Simulation summary

Compound  Space group  Case  Method  Remark  Substitution energy [eV]
InSr$_{2}$  P31m  mercury atom occupying an indium lattice site (6-fold site), 1 out of 9  HSE06  doubtful: it relaxed to a cell whose proportions differ from the given one's by over 8%  0.10